Computed values

Task: estimate the DFT (LDA) result for RuNiGeSi (Pm).
Answer: V/N 13.0 Å3/atom